Simulation summary

According to r2SCAN+D3(BJ), BI₃ (boron iodide) [P6₃/m, No. 176] (pressurized to 4 GPa) has a lowest optical phonon at the zone centre (negative if imaginary) of 46.65 cm⁻¹.

According to DFT-PBEsol, BiSc₂SbO₈ [Immm, No. 71] has a lowest optical phonon at the zone centre (negative if imaginary) of 76.02 cm⁻¹.